wurtzite GaN with Ca on 25% of the cation sites and Nb on 12.5% of the cation sites, stress-free, one quasi-random Ga30Ca12Nb6N48 cell, single domain by DFT-LDA (remark: not checked against measurements) => elastic constant C11 208 GPa, elastic constant C12 102 GPa, elastic constant C13 89 GPa, elastic constant C33 163 GPa, elastic constant C44 44 GPa
Cd-doped wurtzite ZnS with Cd on 50% of cation sites, fully relaxed, single Zn24Cd24S48 SQS, single domain by r2SCAN+rVV10 (remark: not checked against measurements) => elastic constant C11 103 GPa, elastic constant C12 58 GPa, elastic constant C13 49 GPa, elastic constant C33 119 GPa, elastic constant C44 20 GPa
Pca21-phase Hf0.5Zr0.5O2 with strontium on 3.12% of its cation sites, 1.56% of its O sites vacant to compensate and a further 1.56% vacant without compensation, stress-free, one Zr16Hf15SrO62 SQS, monodomain, 1 = long axis, 3 = polarization direction with fluorite as the nonpolar reference by hybrid DFT (HSE06) (remark: not checked against measurements) => elastic constant C11 328 GPa, elastic constant C22 391 GPa, elastic constant C33 388 GPa, elastic constant C23 128 GPa, elastic constant C13 102 GPa, elastic constant C12 131 GPa
polar orthorhombic (Pca21) ZrO2 with Se on 3.12% of the anion sites, stress-free, Zr32O62Se2 cell, single domain, axis 1 the long one and 3 along the polarization as counted from fluorite by DFT-LDA (remark: not checked against measurements) => elastic constant C11 371 GPa, elastic constant C22 329 GPa, elastic constant C33 322 GPa, elastic constant C23 124 GPa, elastic constant C13 123 GPa, elastic constant C12 184 GPa
Al,Y-codoped polar orthorhombic (Pca2_1) HfO2 with Al on 3.12% and Y on 3.12% of the cation sites and compensating vacancies on 1.56% of the O sites, stress-free, one Hf30AlYO63 SQS, monodomain, 1 = long axis, 3 = polarization direction with fluorite as the nonpolar reference by r2SCAN+rVV10 (remark: not checked against measurements) => elastic constant C11 360 GPa, elastic constant C22 399 GPa, elastic constant C33 398 GPa, elastic constant C23 131 GPa, elastic constant C13 106 GPa, elastic constant C12 141 GPa
Pca2₁ HfO2 with Sr on 3.12% and Mo on 3.12% of the cation sites, stress-free, one Hf30SrMoO64 SQS, monodomain, 1 = long axis, 3 = polarization direction with fluorite as the nonpolar reference by DFT (r2SCAN) (remark: not checked against measurements) => elastic constant C11 311 GPa, elastic constant C22 388 GPa, elastic constant C33 380 GPa, elastic constant C23 125 GPa, elastic constant C13 88 GPa, elastic constant C12 118 GPa